Task: estimate the r2SCAN meta-GGA result for hexagonal BiCoY6Sb (space group #174).
Answer: cell volume per atom 27.4 Å³ per atom

Task: estimate the TM result for cubic SnHf3O8 (space group #215).
Answer: cell volume per atom 11.0 Å³ per atom